First-principles data

| Crystal | Symmetry | Case | Functional | Density of states within about 0.2 eV of the Fermi level [states/eV per atom] |
|---|---|---|---|---|
| IrRh3(111) | Pm-3m, cubic | 4.4 Å thick | optB88-vdW | 1.601 |
| Cu2GeS3 | Imm2, orthorhombic | - | GGA-PBEsol | 0.097 |